Calculated properties

crystal, space group, case, functional, remark, result
spinel MgGa2O4, -, "(110) surface, top layer a half layer of O, then a half layer of Ga, a half layer of O and MgGaO2", DFT (r2SCAN), -, filled surface states above valence top 0.73 eV; empty surface states below conduction bottom 0.40 eV; tensile surface stress averaged over directions -0.5 N/m
NiF3, "R-3, no. 148", "(10-11) surface, top layer a half layer of Ni, then F", r2SCAN+U, "The electron affinity lies outside the usual range, so it may be wrong", filled surface states above valence top 0.68 eV; tensile surface stress averaged over directions 0.0 N/m
Hf2Pt2InSb, "I-42d, no. 122", "(101) surface, top layer a half layer of Pt, then HfSb", DFT (r2SCAN), -, filled surface states above valence top 0.13 eV; empty surface states below conduction bottom 0.54 eV; tensile surface stress averaged over directions 1.2 N/m
DyCo(CN)6, "P63/mmc, no. 194", "(10-10) surface, top layer 2 N, then Dy", DFT (r2SCAN), 4f levels left out, filled surface states above valence top 0.48 eV; empty surface states below conduction bottom 0.98 eV; tensile surface stress averaged over directions 0.1 N/m